First-principles data

With r2SCAN, we obtain for HfPd5Zn4 (P4/mmm) (remark: elastically unstable) a density of 11 g/cm³.
Calculations on Na2CuSnSe4 (No. 82) with r2SCAN+rVV10 yield a magnetisation of 0.057 T.